Calculated properties

With r2SCAN+rVV10, we obtain for Na<sub>2</sub>Hf(OH)<sub>6</sub> (R-3) an E<sub>exfol</sub> of 32.2 meV Å⁻², a single-layer E<sub>vac</sub> − E<sub>VBM</sub> (E<sub>vac</sub> − E<sub>F</sub> for a metal) of 5.89 eV, a total magnetic moment per area of an isolated single layer of 0 μB per nm², a calculated ΔE (lowest direct gap − fundamental gap, free-standing 1L) of 0.00 eV and a calculated bandgap difference ΔE<sub>g</sub> (isolated layer minus bulk crystal) of -0.38 eV.

With DFT (r2SCAN), we obtain for BaThI6 (Pmma) a ΔH<sub>f</sub> of -1.62 eV per atom.

Calculations on SrRu<sub>2</sub>Si<sub>2</sub> (I4/mmm) with DFT (PBE) yield a ΔH<sub>f</sub> of -0.66 eV per atom.

With DFT (r2SCAN), we obtain for NbH (Cccm) a ΔH<sub>f</sub> of -0.28 eV per atom.

Calculations on BiSnO<sub>2</sub>I (Cmcm) with hybrid DFT (HSE06) yield a magnetization M of 0.00 Bohr magnetons per atom.

Calculations on PbAuF<sub>8</sub> (P-1) with DFT (r2SCAN) yield a magnetization M of 0.00 Bohr magnetons per atom.

With r2SCAN+U, we obtain for NaCaTiOsO<sub>6</sub> (P2<sub>1</sub>) a largest local moment of 1.22 μB, a μ<sub>0M</sub> of 0.00 T and an E(lowest non-FM order) − E(FM) of -126 meV per magnetic atom.

With PBEsol+DMFT at 600 K with a fixed double counting, we obtain for ZrTi<sub>3</sub>Fe<sub>8</sub> (P-4m2) (double counting: fixed, kelvin: 600) a percentage of magnetic-ion-derived states at the poorer edge of the DMFT gap E<sub>g</sub>, reported as 0 if E<sub>g</sub> is zero or set by a wide band of 0.0 %.